Computed values

Sn2Te3S (Fmm2) by r²SCAN+D3(BJ) → formation energy -0.20 eV/atom
MoCo2Pt, (100)-cut slab, around 7 angstroms thick, outermost cobalt swapped out for rhodium by HSE06 → DOS near EF (about ±0.2 eV) 0.450 states/eV per atom, degree of spin polarisation around EF -13.93 %, largest atomic spin magnetic moment 2.109 Bohr magnetons
ZnIn2SeS3 (Cm) by PET-OMat-S (machine-learned potential) → formation energy -0.63 eV/atom
Ag3In (P6_3/mmc), (10-10) slab, film 10.2 angstroms in thickness by PBEsol → surface energy σ 0.85 J/m2